Q: What does r2SCAN+rVV10 give for β-phase Si₃N₄(0001) with 6.0 OH and 6.0 NH per nm² and 0.7 HCl per nm² adsorbed on it (1.50 nm² surface cell) (remark: the starting surface has a lower form)?
A: The mean net atomic charge (Bader) before modification, surface N that gains 1 added H neighbours is -2.01 e, the final-state mean Bader charge of surface nitrogen bonded to 1 added H is -1.78 e, the average initial length of the N–Si back bonds left unbroken by the modification, for surface N atoms that bond to 1 added H is 1.720 Å and the avg. N-Si back bond length, modified surface, intact bonds, surface N with 1 added H is 1.831 Å.

Q: What does r2SCAN+rVV10 give for initially bare tetragonal SrTiO3(001), SrO-ended, after adsorbing 7.4 HCl per nm² (1.21 nm² cell) (remark: a rebuilt layer, which a real surface needn't reach)?
A: The mean net atomic charge (Bader) before modification, surface O that gains 1 added H neighbours is -1.39 e, the final-state mean Bader charge of surface oxygen bonded to 1 added H is -1.33 e, the mean length of the intact back bonds to Sr, Ti before the modification (surface O bonded to 1 H of the added atoms) is 2.463 Å and the mean length of the intact back bonds to Sr, Ti after the modification (surface O bonded to 1 H of the added atoms) is 2.451 Å.

Task: estimate the r2SCAN+rVV10 result for hydroxylated α-Al2O3(1-102), with 4.1 terminal OH and 4.1 bridging OH per nm², after adsorbing 0.8 HCl per nm² (1.22 nm² surface cell) (remark: the starting surface has a lower form).
Answer: mean net atomic charge (Bader) before modification, surface O that gains 1 added H neighbours -1.40 e and final-state mean Bader charge of surface oxygen bonded to 1 added H -1.36 e

Task: estimate the r2SCAN+rVV10 result for I-adsorbed InP(110) (θ = 8.2 I/nm², initially adsorbate-free surface) (1.47 nm² surface cell) (remark: a rebuilt layer, which a real surface needn't reach).
Answer: mean net atomic charge (Bader) before modification, surface P that gains 1 added I neighbours -0.82 e, final-state mean Bader charge of surface phosphorus bonded to 1 added I -0.60 e, average initial length of the P–In back bonds left unbroken by the modification, for surface P atoms that bond to 1 added I 2.528 Å and avg. P-In back bond length, modified surface, intact bonds, surface P with 1 added I 2.564 Å

Task: estimate the r2SCAN+rVV10 result for AlN(0001), with three F for every four top Al atoms, after replacing 2.0 N per nm² by 3 F each (1.00 nm² cell) (remark: a rebuilt layer, which a real surface needn't reach; the polar slab has an unscreened field).
Answer: mean net atomic charge (Bader) before modification, surface Al that gains 1 added F neighbours 2.51 e, final-state mean Bader charge of surface aluminum bonded to 1 added F 2.54 e, initial average length of the back bonds to fluorine and nitrogen left intact by the modification, for surface aluminum that binds 1 of the introduced fluorine atoms 1.878 Å and avg. length of intact Al–F/Al–N back bonds, after modification, surface Al with 1 added F 1.849 Å

Task: estimate the r2SCAN+rVV10 result for amorphous SiO₂ with free OH (rearranged, 1.4 HF adsorbed per nm²) (1.45 nm² surface cell) (remark: a rebuilt layer, which a real surface needn't reach; one patch of a glass that a learned potential made).
Answer: mean net atomic charge (Bader) before modification, surface O that gains 1 added H neighbours -1.68 e, final-state mean Bader charge of surface oxygen bonded to 1 added H -1.45 e, average initial length of the O–Si back bonds left unbroken by the modification, for surface O atoms that bond to 1 added H 1.622 Å and avg. O-Si back bond length, modified surface, intact bonds, surface O with 1 added H 1.610 Å